First-principles data

crystal, space group, case, theory, work function [eV]
ScHfP2(10-10) surface, "R-3m, rhombohedral", 5.3 Å thick, DFT (r2SCAN), 4.2